DFT results

| Compound | Space group | Case | Functional | Result |
|---|---|---|---|---|
| Cu3Sn | P63/mmc | (11-20) surface, 11.0 Å film | PET-OMat-S (machine-learned potential) | surface energy 1.0 J/m2 |
| As3 In4 K4 P1 | P1 | - | PET-MAD-S 1.6+D3(BJ) (machine-learned potential) | highest zone-centre vibration of the computed cell 259.7 cm⁻¹; energy of mixing from KInP and KInAs in the C2/m structure 1.134 meV/atom |